Simulation summary

## reconstructed hydroxylated hexagonal La2O3(0001) (OH-terminated) with 10.0 OH/nm² replaced by Cl, reaction OH(surface) + HCl(g) → Cl(surface) + H2O(g), 1.20 nm² cell
r2SCAN+rVV10 results
remark: not checked against measurements; a rebuilt layer, which a real surface needn't reach
mean reaction energy between zero coverage and this coverage: -0.71 eV
mean energy change of the reaction on going from 7.5 nm⁻² to this coverage: -0.55 eV

## Br-covered Cu(110) at a coverage of 16.7 Br atoms/nm², starting from the clean surface, reaction Br(g) → Br(surface), 0.72 nm² cell
RPBE//r2SCAN+rVV10 results
remark: r2SCAN+rVV10 missed its lab check; a rebuilt layer, which a real surface needn't reach
mean reaction energy between zero coverage and this coverage: -1.98 eV